DFT results

According to mBEEF, rhombohedral Cu5Ge (R32, no. 155) has a computed band gap of 0.00 eV.
At the DFT (r2SCAN) level, tetragonal PdRhTi4 (P4/mmm, no. 123) (-2% biaxial strain in the (001) plane) shows a computed band gap of 0.00 eV.
At the PBEsol+DMFT level, rhombohedral CdRhScZn3 (R3m, no. 160) shows a computed band gap of 0.33 eV.
At the DFT (r2SCAN) level, tetragonal AgBaIn2Zn (I4mm, no. 107) (on the lattice of BaMg2AgZn) shows a computed band gap of 0.00 eV.
At the HISS level, orthorhombic scandium oxybromide (Pmmn, no. 59) shows a computed band gap of 5.52 eV.
At the hybrid DFT (HSE06) level, tetragonal sodium azide (I4/mcm, no. 140) shows a computed band gap of 4.95 eV.
According to HSEsol+SOC, tetragonal Ag2AlCaS4 (I-42m, no. 121) has a computed band gap of 0.00 eV.
According to hybrid DFT (HSE06), hexagonal CsS2Sc (P6_3/mmc, no. 194) (at 6 GPa) has a computed band gap of 2.44 eV.
At the PBE0 level, calcium ferrite-type strontium indate (-0.8% biaxial strain in the (001) plane) shows a computed band gap of 4.28 eV. Measurements on unstrained SrIn2O4 (tunnel structure, Pnma) find a band gap of 3.6 eV.
At the DFT (LDA) level, rhombohedral Ge2La2Se (R-3m, no. 166) (at 4 GPa) shows a computed band gap of 0.00 eV.
At the PBEsol+D3(BJ) level, MgZn4STe4 (I-4) shows a computed band gap of 1.36 eV.
At the HSEsol level, tetragonal Co6HfSc4Zr (I4/mmm, no. 139) shows a computed band gap of 0.00 eV.
According to M06-SX, tetragonal AlInSb2 (P-4m2, no. 115) (at 2 GPa) has a computed band gap of 1.49 eV.
At the hybrid DFT (HSE06) level, rhombohedral AsB2Sb (R3m, no. 160) shows a computed band gap of 1.21 eV.
According to PBEsol+DMFT, tetragonal AgBr4CoCu (I-4, no. 82) has a computed band gap of 2.29 eV.
According to rev-vdW-DF2, tetragonal GaTi (P4/mmm, no. 123) (on the lattice of TiAl) has a computed band gap of 0.00 eV.
At the B1WC level, monoclinic Al2As2GaSb (Pm, no. 6) shows a computed band gap of 1.55 eV.
At the DFT (r2SCAN) level, trigonal BIn2P2Sb (P3m1, no. 156) shows a computed band gap of 0.00 eV.
At the TASK level, LiLaScCd (F-43m) shows a computed band gap of 0.00 eV.
At the DFT (r2SCAN) level, Ga3PSb2 (Imm2) shows a computed band gap of 0.52 eV.
At the hybrid DFT (HSE06) level, orthorhombic As2B4PSb (Pmm2, no. 25) (+1% biaxial strain in the (100) plane) shows a computed band gap of 1.29 eV.
According to DFT-PBEsol, cubic Ni3Se4V (P-43m, no. 215) has a computed band gap of 0.00 eV.
According to r2SCAN+SOC, orthorhombic InLaLi4 (Cmmm, no. 65) has a computed band gap of 0.00 eV.
According to HISS, trigonal NiPtSb2 (P-3m1, no. 164) has a computed band gap of 0.00 eV.